Computed values

Task: estimate the r2SCAN on r2SCAN+rVV10 geometries result for a surface Ru atom (bonded to H and 9 Ru; level with the adsorbate-free surface's top heavy atom) beside intact adsorbed Hf(OiPr)4 on adsorbate-free Ru (0001) facet (adsorbate coverage of 0.63 per nm²).
Answer: atoms-in-molecules (AIM) charge on Ru in the ground state -0.01 e and QTAIM charge of Ru in the presence of the core hole, including the hole's charge -0.28 e

Q: What does r2SCAN on r2SCAN+rVV10 geometries give for a Ru atom (bonded to 6 C, and to 4 Mo of the surface) of intact adsorbed RuCp2 on adsorbate-free Mo (110) facet (adsorbate coverage of 0.89 per nm²) (remark: partly dissociated, with a bond stretched by over 18%)?
A: The atoms-in-molecules (AIM) charge on Ru in the ground state is -0.07 e, the QTAIM charge of Ru in the presence of the core hole, including the hole's charge is -0.29 e and the increase in the adsorbate's Bader electron population with the core hole (an overestimate of the charge transfer) is 1.08.

Task: estimate the DFT (r2SCAN) result for Ru diffusion by exchange with a vacancy in ScAl (No. 221) (starting from Ru_Sc + V_Sc, lowest-energy pair with Ru moved to the Al site).
Answer: Bader charge on Ru at the saddle point -2.88 e, m_Ru at the TS 0 Bohr magnetons, V_rel (saddle point) -9.6 Å³, minimum Ru-Al distance at the transition state 2.58 Å and minimum Ru-Sc distance at the transition state 2.65 Å